Computed values

transition-state theory on rev-vdW-DF2//r²SCAN+rVV10 gives the reaction RuO4 → RuO3* + O* at a full inhibitor layer of N,N-dimethylaniline (bound by PhNMe2 → C8H10N* + ½ H2; 2.2 per nm²), less one molecule per cell, on TiN(100) (clean surface) (1.78 nm² surface unit cell, gas-phase pressure of 10 Pa) (remark: not checked against measurements; from a constrained structure, not a true saddle; its electronic state is in doubt; with estimated vibrations) a log10 of the reaction probability at 250 °C of 0.0.
transition-state theory with Eckart tunneling on ωB97M-V//ωB97X-D3(BJ) predicts that gas-phase ligand exchange between MoO2Cl2 and Zn(C2H5)2 to form MoO2(C2H5)Cl and Zn(C2H5)Cl (remark: not checked against measurements) has a log10(k_∞/k_coll) at 100 °C of -7.1, a log10(k_∞/k_coll) at 200 °C of -7.0, a log10(k_∞/k_coll) at 300 °C of -6.9 and a log10(k_∞/k_coll) at 400 °C of -6.8.
transition-state theory with Eckart tunneling on ωB97M-V//ωB97X-D3(BJ) predicts that the gas-phase oxidative addition Ru(C2H5)Cp(CO) + H2 → RuH2(C2H5)Cp(CO) (remark: this method missed its lab check on rates; part of the path wasn't followed, so the barrier may be higher; a lower saddle may exist; one step's saddle wasn't found in DFT; may be far slower at low pressure) has a log10(k_∞/k_coll) at 100 °C of -9.9, a log10(k_∞/k_coll) at 200 °C of -8.1, a log10(k_∞/k_coll) at 300 °C of -6.9 and a log10(k_∞/k_coll) at 400 °C of -6.0.
transition-state theory on optB88-vdW//r²SCAN+rVV10 predicts that the reaction O-H* + Hf(OtBu)4 → O-Hf(OtBu)3* + tBuOH (Hf(OtBu)4 = tetrakis(tert-butoxo)hafnium) on amorphous WO3 with 4.1 OH per nm² (a model of tungsten's native oxide) (1.46 nm² cell, gas at 10 Pa) (remark: r2SCAN+rVV10 missed its lab check on sticking probabilities; an upper limit; no saddle was found; one patch of a glass that a learned potential made) has a log10 of the reaction probability at 250 °C of 0.0.
transition-state theory with Eckart tunneling on ωB97M-V//ωB97X-D3(BJ) predicts that the gas-phase protolysis Ir(acac)(CO)2 + HCl → IrCl(CO)2 + Hacac (Hacac: acetylacetone (enol), acac: acetylacetonate) (remark: this method missed its lab check on rates) has a log10(k_∞/k_coll) at 100 °C of -13.6, a log10(k_∞/k_coll) at 200 °C of -11.5, a log10(k_∞/k_coll) at 300 °C of -10.2 and a log10(k_∞/k_coll) at 400 °C of -9.2.
transition-state theory on rev-vdW-DF2//r²SCAN+rVV10 gives the reaction [O]* + Mo(CO)6 → [O]Mo(CO)5* + CO at a full inhibitor layer of CF3COOH (bound by CF3COOH → C2OF3* + O* + ½ H2; 3.4 per nm²), less one molecule per cell, on W(110) (clean surface) (1.48 nm² surface unit cell, gas-phase pressure of 10 Pa) (remark: not checked against measurements; an upper limit; with estimated vibrations) a log10 of the reaction probability at 250 °C of -1.8.
transition-state theory on rev-vdW-DF2//r²SCAN+rVV10 predicts that the reaction [C2H5S]* + MoCl5 → Cl* + [C2H5S]MoCl4 at a full inhibitor layer of ethanethiol (bound by EtSH → C2H5S* + ½ H2; 5.9 per nm²) on Mo(110) (clean surface) (1.54 nm² surface unit cell, gas-phase pressure of 10 Pa) (remark: not checked against measurements; each molecule is taken to wait as the bound ion; from a constrained structure, not a true saddle; the products lie above the transition state; the top may be a constrained point on the way into the layer; with estimated vibrations) has a log10 of the reaction probability at 400 °C of -2.1.
transition-state theory with Eckart tunneling on ωB97M-V//ωB97X-D3(BJ) predicts that the gas-phase reaction Hf(CH3O)3Cp + B(OH)(OSiH3)2 → Hf(OB(OSiH3)2)(CH3O)3 + CpH (second reactant: a molecular model of boron's hydroxyl; surface modeled: silica) (remark: not checked against measurements; another of the model's groups binds in the highest saddle, which may lie too low; part of the path wasn't followed, so the barrier may be higher) has a log10(k_∞/k_coll) at 100 °C of -13.6, a log10(k_∞/k_coll) at 200 °C of -12.4, a log10(k_∞/k_coll) at 300 °C of -11.6 and a log10(k_∞/k_coll) at 400 °C of -10.9.